DFT results

crystal; space group; case; method; remark; area fraction of {001} facets in the Wulff shape [%]
tetragonal K3Nb(O2)4 (potassium tetraperoxoniobate(V)); I-42m, No. 121; -; r2SCAN+rVV10; -; 7.8
tetragonal Hf2Zr8ZnSb5; I422, No. 97; -; r2SCAN; -; 1.2
tetragonal Sc4Sb2O; I4/mmm, No. 139; -; r2SCAN+rVV10; -; 29.4
tetragonal Sr2MnO4; I4/mmm, No. 139; -; r2SCAN; -; 45.2
tetragonal KPt2In2; I4/mmm, No. 139; -; r2SCAN+rVV10; -; 4.2
tetragonal CeThSi; I4/mmm, No. 139; -; r2SCAN+rVV10; -; 21.7
SrNiSn3; I4mm; -; r2SCAN; -; 3.4
tetragonal NaAuGa3; I4mm, No. 107; -; r2SCAN+rVV10; -; 2.3
tetragonal Be2SnSiAs4; I-4, No. 82; -; r2SCAN+rVV10; -; 0.8
GdCo2B2; I4/mmm; -; r2SCAN; -; 10.9
tetragonal Ag2HgSiTe4; I-42m, No. 121; -; r2SCAN+rVV10; -; 13.5
tetragonal BaAg2SnS4; I-42m, No. 121; -; r2SCAN+rVV10; -; 24.7
MoSi2-type Ti2Zn; -; -; r2SCAN+rVV10; -; 12
tetragonal LiRhIn4; I4/mcm, No. 140; -; r2SCAN+rVV10; -; 13.3
tetragonal CeRuPN; P4/nmm, No. 129; -; r2SCAN; -; 13
Mg2Cd3Se5; I-4m2; -; r2SCAN+rVV10; -; 4.1
tetragonal AgZn2InTe4; I-42m, No. 121; -; r2SCAN+rVV10; -; 4.1
LaMgSi; I4/mmm; -; r2SCAN+rVV10; -; 35.5
YMnSi; P4/nmm; face: (0 0 1); r2SCAN+rVV10; -; 25
ScSnO; P4/nmm; -; r2SCAN; with most of the surface rearranged; 0.0
tetragonal Ba3Nb2O7; I4/mmm, No. 139; -; r2SCAN; -; 50.1
orthorhombic calcium titanium trioxide; -; face: (0 0 1); r2SCAN; -; 0.0
tetragonal LaRh2In2; P4/nmm, No. 129; face: (0 0 1); r2SCAN; -; 3.1
hexagonal BiInO2; P63/mmc, No. 194; face: (0 0 1); PBEsol; -; 0.8